vdW-DF-C09 predicts that Ti2TaMo3 [Cmmm] has a theoretical band gap of 0.0 eV.